Task: estimate the BLYP result for SnPb₂MgSe₂S₂ [P2/m] (remark: doubtful: the cell and its end members may not have kept one structure).
Answer: mixing energy relative to MgPb₂SnS₄ and MgPb₂SnSe₄ in the P2/m structure 17.84 meV atom⁻¹